Computed values

Co2NiRuAl4 (Pmm2)
functional: r²SCAN
magnetic moment per atom: 0.06 μ_B/atom

monoclinic IrNi5 (C2/m)
functional: PBEsol
remark: doubtful
magnetic moment per atom: 0.62 μ_B/atom

trigonal Mn2Ga2Se5 (P-3m1)
functional: LDA
remark: not the ground state
magnetic moment per atom: 0.88 μ_B/atom

orthorhombic FePtO3 (Cmmm)
functional: HSE06
magnetic moment per atom: 0.60 μ_B/atom

Ce2CuO4 (I4/mmm)
functional: r²SCAN
magnetic moment per atom: 0.20 μ_B/atom

LaMnGe (Pmmn), spins parallel
functional: HSE06
magnetic moment per atom: 1.27 μ_B/atom

IrCo3 (Imm2), +1.6% biaxial strain in the (001) plane, other dimensions held
functional: HSE06
magnetic moment per atom: 1.74 μ_B/atom

tetragonal BaLaFeTaO6 (I-4)
functional: vdW-DF2
magnetic moment per atom: 0.40 μ_B/atom

monoclinic CoNi4Cu3 (P2/m), -1% (001) biaxial strain
functional: HISS
remark: doubtful: the run may have ended in a false, metastable or unconverged electronic or spin state
magnetic moment per atom: 0.71 μ_B/atom

cubic MgCoIrSn (F-43m)
functional: optB88-vdW
magnetic moment per atom: 0.10 μ_B/atom

orthorhombic Pt3RuNi4 (Pmm2)
functional: r²SCAN
magnetic moment per atom: 0.46 μ_B/atom

tetragonal RaCr2Bi2 (I4/mmm), +2% (110) biaxial strain, out-of-plane dimension fixed
functional: PBEsol
magnetic moment per atom: 0.00 μ_B/atom